gas-phase protolysis MoHCp(CO)3 + HCl → MoCpCl(CO)3 + H2; ωB97M-V//ωB97X-D3(BJ) (remark: this method missed its lab check on activation energies); activation enthalpy ΔH‡ at 298 K for the singlet pathway from isolated reactants: 141.9 kJ mol⁻¹
amorphous form of Ga2O3, O atom (bonded to 3 Ga; 3.98 Å from the defect) at interstitial H (charge -1; as H on metal; nearest metals Ga at 1.5 Å, Ga at 2.4 Å, Ga at 3.1 Å, Ga at 3.2 Å and Ga at 3.3 Å); LAK on r2SCAN geometries (remark: such values missed their lab check; a learned potential made the glass; usually not the lowest form at this charge); C_Q (e²qQ/h) of ¹⁷O: 5.16 MHz
B at the grain boundary of a Σ13 (510)[001] symmetric tilt bicrystal of bcc W, 1.3 solute atoms per nm²; r2SCAN meta-GGA (remark: this method missed its lab check); minimum segregation energy over all sites, relative to the most stable bulk W site (negative if bound): -4.81 eV
an interstitial O2 molecule in amorphous In-Zn oxide (In:Zn = 1:5); DD-PBE0 (remark: a learned potential made the glass; not checked against measurements, and a related check on crystals missed); standard deviation of the effective electron-electron correlation energy U over near-void sites: 0.60 eV
sapphire (aluminum(III) oxide), substitutional Pb on the Al site, in its lowest form at each charge; DD-r2SCAN (remark: not checked against measurements); Ω_rel at q = 0: 14.9 Å^3
the aqueous cleavage of the B-O bond of B(OH)2-OSi(OH)3 (a cluster model of borosilicate glass) by acid hydrolysis with H3O⁺, 2 further explicit waters, etchant at 1 mol/L, associative path; DLPNO-CCSD(T)/CBS//B3LYP-D4 plus ωB97M-V/SMD solvation (remark: this method missed its lab check; in ωB97M-V/SMD it lies below a neighboring minimum, so is no barrier from that side; a structure keeps a stray imaginary mode; probably too high, as the hydronium must stay beside the bond); relative Gibbs energy of TS2 (hydrogen transfer, 25 °C, separated reactants as zero): 66.5 kJ mol⁻¹
amorphous InGaZnO4 with 6.9 OH per nm², N atom (bonded to 2 C and In, and to Ga of the surface; one of 2 alike) of intact adsorbed In(NMe2)3, coverage 0.86 per nm²; PBEsol ΔSCF on r2SCAN+rVV10 geometries (remark: not checked against measurements; one small patch, and a learned potential made the glass; the surface is metastable, as it has a lower form); core-level N 1s binding-energy shift (relative to N bonded to 2 C and In in gaseous In(NMe2)3): 0.58 eV
m-ZrO2(-111)-supported Ir_3 cluster (bare support), lowest flat-lying form; r2SCAN+rVV10; closest Ir···Ir contact within the cluster: 2.47 Å; distance to the nearest surface O atom: 2.04 Å; qB(cluster): -0.02 e; net spin magnetization of the cluster by Hirshfeld partitioning: 1.0 μB; E_adh, frozen free-cluster reference (positive = bound): 5.90 eV
a-In-Ga-O (cation ratio In:Ga = 1:5), O atom (bonded to 1 In and 3 Ga; to 2 In and 2 Ga without the defect; 2.50 Å from the defect) at an O vacancy (charge +2; the missing O was bonded to 1 In and 2 Ga; nearest metals In at 2.3 Å, Ga at 2.5 Å, Ga at 2.9 Å, Ga at 3.1 Å and Ga at 3.3 Å); r2SCAN meta-GGA (remark: not checked against measurements; a learned potential made the glass; includes a lasting rearrangement of the glass; without the cell's charged background, about 0.2 eV higher per unit of positive charge; with the core hole its sign may differ); initial-state O 1s binding energy relative to the average for oxygen in the defect-free film: 0.34 eV; O 1s BE shift (initial state only, same atom, defective minus pristine): -0.15 eV
the reaction IrF6* → IrF5* + F* on Ir(211) precovered with 11.0 F per nm², 1.09 nm² cell; harmonic transition-state theory on optB88-vdW//rev-vdW-DF2 (remark: the same calculation in rev-vdW-DF2 missed its lab check on clean surfaces' barriers; the layer rearranges into a higher form than its reference, and a lower one may exist; the barrier may be too high, as the path starts above the reactants' lowest state; a lower path, on which other bonds change too, may exist; may be too fast, as any rise to the separated fragments isn't counted); decadic logarithm of the forward rate coefficient in s⁻¹ at 200 °C: 2.5; decadic logarithm of the forward rate coefficient in s⁻¹ at 300 °C: 4.3; decadic logarithm of the forward rate coefficient in s⁻¹ at 400 °C: 5.6
amorphous LaAlO3, reaction La-O + H2 → La-H + H-O of one molecule with one La-O bond, at one 2.4 Å bond picked for a low transition state, with the attacked La bonded to 7 O, and the leaving O to 1 Al and 2 La at angles of 102° and 125° to the bond; r2SCAN on r2SCAN+rVV10 geometries (remark: the same calculation in r2SCAN+rVV10 missed its lab check on reaction energies; a learned potential made the glass; other bonds change too; the search is unsure in glasses with a metal); energy change on reaction, starting from the free gas and the gas-free glass (negative when favoured): 0.15 eV
CH2CCH2* on Al/Cu-terminated η2-CuAl(001), Miller indices in the b < c < a setting; rev-vdW-DF2; adsorption zero-point energy difference, adsorbed minus free state: 0.07 eV; Bader charge on the adsorbate (net): -1.51 e; ΔΦ_ads at an area of 1.23 nm² per adsorbate: -0.01 eV; maximum harmonic vibrational wavenumber of the adsorbate: 3008 cm-1
reaction 2 Ni(acac)2(g) + 14 Al(CH3)2Cl(g) + 13/2 H2(g) → Ni2Al3(s) + 4 Al(acac)(CH3)2(g) + 7 Al(CH3)Cl2(g) + 13 CH4(g), acac: acetylacetonate; ωB97M(2) with measured sublimation enthalpies and rev-vdW-DF2's formation energy of the solid (remark: the same calculation in ωB97M-V missed its lab check); enthalpy of reaction at 298 K: -17.72 eV
amorphous WO3 network, reaction W-O + HF → W-F + H-O of one molecule with one W-O bond, at one 1.94 Å bond picked as typical, with the attacked W bonded to 6 O, and the leaving O to 2 W at an angle of 121° to the bond, at the transition state; r2SCAN+rVV10 (remark: a learned potential made the glass; its cells are open ones, with large voids; the attacked bond doesn't fully break); imag. freq. (rest of host fixed): 470 cm-1; distance between the attacked W and the leaving O: 2.13 Å; r(W_attacked–F_molecule): 2.14 Å; distance between the F of the molecule and the transferred H: 1.20 Å; distance of the transferred hydrogen atom from the leaving oxygen atom: 1.16 Å
(0001)-oriented AlN with three-quarters of a monolayer of fluorine atoms, referenced to the topmost aluminum layer, Cl atom (in ClH2Si; bonded to Si, and to Al of the surface) of reacted SiH2Cl2 (split into ClH2Si (on Al and F) and Cl (on Al)), coverage 1.00 per nm²; r2SCAN on r2SCAN+rVV10 geometries (remark: the slab has an unscreened polarization field; other products may be lower); ground-state Bader charge of Cl: -0.74 e; q_Bader(Cl) with the core hole (hole charge included): -0.01 e; adsorbate's uptake of Bader electrons in response to core ionisation (overstates the charge transfer): 0.16
reaction Ni(Me-amd)* → Ni* + Me-amd* on Si-terminated NiSi2(111) precovered with 15.6 Ni per nm², 1.15 nm² cell, Me-amd: N,N'-dimethylacetamidinate; harmonic transition-state theory on rev-vdW-DF2 (remark: this method missed its lab check on clean surfaces' barriers; the saddle has no imaginary mode on a rigid slab); decadic logarithm of the forward rate coefficient in s⁻¹ at 200 °C: 7.1; decadic logarithm of the forward rate coefficient in s⁻¹ at 300 °C: 8.0; decadic logarithm of the forward rate coefficient in s⁻¹ at 400 °C: 8.6; log10 kb (s⁻¹ per site, unit coverages) at 300 °C: 9.7